Computed values

We ran rev-vdW-DF2//r²SCAN+rVV10 on the etch step (*Si)2SiI2 → the surface without it + SiI2(g) (SiI2 leaving; once the site has reacted with 1 HI) on Si(111) with a single hydrogen atom chemisorbed on each first-layer silicon atom (1.15 nm² surface cell) (remark: r2SCAN+rVV10 missed its lab check on desorption; the product is barely a minimum) and found that its E_des of the gaseous product is 0.59 eV.
We ran r²SCAN on r²SCAN+rVV10 geometries on a C atom (bonded to 3 H and Al) of intact adsorbed AlHMe2 on hydroxylated monoclinic HfO2 (-111) facet with 2.3 terminal OH and 2.3 μ-OH groups per nm² (adsorbate coverage of 0.76 per nm²) (remark: a bond of the surface opens) and found that its ground-state partial charge on C from Bader analysis is -0.60 e, its atoms-in-molecules (AIM) charge on C with the core vacancy present and its charge counted is -1.30 e and its gain in QTAIM electron population of the adsorbate due to the core hole (exaggerates the charge transfer) is 0.16.
When a wurtzite-phase Zn0.67Mg0.33O (0001) layer between two grounded Ta-terminated TaC (111) contacts (8 cation planes across the film, ordered cation sublattice with zigzag chains of the minority species, film's in-plane lattice imposed on NaCl-type TaC, no domain walls) is calculated with HSE06 band edges on the r²SCAN+rVV10 line-up (remark: this method missed its lab check; an interface reacted; a band edge is near the Fermi level in r2SCAN+rVV10, so carriers may spill into the film), the n-type Schottky barrier with polarisation pointing away from the interface is 0.42 eV, the electron injection barrier at the electrode to which the polarization points is 0.12 eV, the Φp (P pointing away from the interface) is 3.04 eV and the hole barrier Φh at the interface with positive bound polarization charge is 3.34 eV.
When the reaction La-O + H2S → La-SH + H-O of one molecule with one La-O bond in amorphous La2Si2O7 network (one scissile bond of 2.64 Å chosen for a low-energy transition state and product, 9 O around the attacked La, 3 La around the leaving O at 95° and 138° to the scissile bond) is calculated with transition-state theory on r²SCAN+rVV10 (remark: not checked against measurements; a learned potential made the glass; other bonds change too; may be several orders of magnitude too high; the search is unsure in glasses with a metal; the attacked bond doesn't fully break; no tunnelling or back reaction), the common logarithm of the rate constant in s⁻¹ at T = 25 °C, given a molecule neighboring the bond is 9.9 and the lg r at 25 °C (reaction frequency r per bond in s⁻¹, gas uptake equilibrated at 1 bar) is 9.9.
We ran DFT-r2SCAN on S at the Si position (SSi) in 4H-SiC in P63mc, hexagonal (4H polytype, charge 0, Cs symmetry, atom: the defect's S, with 3 C as neighbours) and found that its Einstein frequency along the stiffest axis (all other atoms fixed) is 452 cm^-1, its Einstein-oscillator wavenumber ν̃_E for one atom vibrating along its second-stiffest axis in an otherwise rigid lattice is 451 cm^-1 and its Einstein wavenumber along the softest principal axis (all other atoms fixed) is 313 cm^-1.
We ran DFT-HSE06 on Au at the Al position (AuAl) in monoclinic YAl3N4 in Cm, monoclinic (chemically ordered alloy, 2a site, 4 N neighbors, mean bond length 1.96 Å) (remark: spin-orbit coupling matters here, and is left out; less sure for a partly filled d or f shell; a charge may not be stable; the carriers may be the host's own; the host's gap may be too narrow) and found that its (3+/4+) charge transition level above the VBM is 0.28 eV and its (3+/4+) charge transition level below the CBM is 3.45 eV.
We ran HSE06 on r²SCAN geometries on an O atom (bonded to 1 Ga and 3 Zn; 2.60 Å from the defect) at an O vacancy (charge 0; the missing O was bonded to 1 Ga and 3 Zn; nearest metals Zn at 1.4 Å, Zn at 1.8 Å, Zn at 2.1 Å, Ga at 2.2 Å and Ga at 3.5 Å) in amorphous Ga-Zn oxide (Ga:Zn = 1:1) (remark: such values missed their lab check; a learned potential made the glass; the sign means little, as η is near 1) and found that its ¹⁷O quadrupole coupling C_Q (eQV_zz/h) is 2.53 MHz.
We ran HSE06 on r²SCAN geometries on interstitial copper at an a-type threading edge dislocation (TED) in hexagonal GaN in P63mc, hexagonal (Burgers vector 1/3⟨11-20⟩, line along [0001], glide plane (1-100), core structure: 8 ring, one defect per 10.4 Å of line) (remark: not checked against measurements) and found that its most stable charge state at the dislocation core with the Fermi level at mid-gap is 1 e, its equilibrium charge state q in the bulk for EF = E_VBM + Eg/2 is 1 e and its (+1/-1) transition level above the bulk valence band maximum for the defect at the dislocation core is 2.08 eV.
When a Si₂Ge≡Si• centre near the HfO2/SiO2/Si0.75Ge0.25(001) interface, Si0.75Ge0.25 pseudomorphically strained to Si (0.4 Å into the Si0.75Ge0.25 from interface 1, the upper (001) face of Si0.75Ge0.25 against SiO2, total charge 0, reaction: Si-H + HF → Si-F + H2) is calculated with r²SCAN+rVV10 (remark: one path at one site in one model; not checked against measurements), the barrier for the forward reaction is 2.22 eV, the reverse activation energy is 2.46 eV and the EFS − EIS is -0.25 eV.
We ran HSE06 (partly with r²SCAN force constants) + T-matrix and Boltzmann transport on Si at the Zr position (SiZr) in monoclinic ZrO2 in P21/c, monoclinic (isotropic average, 1×10²⁰ cm⁻³ neutral defects, Si displaced from the lattice site after relaxation) (remark: the same calculation in r2SCAN missed its lab check; the host's anharmonic force constants fit less well than usual) and found that its kL (T = 200 K) is 12.0 W m-1 K-1, its kL (T = 400 K) is 6.71 W m-1 K-1 and its kL (T = 600 K) is 4.89 W m-1 K-1.
We ran r²SCAN with half a core hole on the mean spectrum of 8 random O atoms in InGaZnO4 (amorphous, low density, 5.24 g/cm³) (quenched sample no. 6, free of defects, convolved with a 1 eV broadening function, energies calibrated on the observed peak of ZnO) (remark: not checked against measurements; a learned potential made the glass) and found that its σ_abs at the only O K-edge peak is 1.18 Mb.
When a Zn atom (bonded to 5 O; 3.90 Å from the defect) at an O vacancy (charge +2; the missing O was bonded to 2 In and 2 Zn; nearest metals Zn at 1.8 Å, Zn at 2.0 Å, In at 2.4 Å, In at 2.4 Å and Ga at 3.1 Å) in amorphous oxide with a metal composition of In:Ga:Zn = 5:1:3 is calculated with HSE06 on r²SCAN geometries (remark: such values missed their lab check; a learned potential made the glass; includes a lasting rearrangement of the glass), the electric quadrupole interaction constant C_Q(⁶⁷Zn) is 18.3 MHz.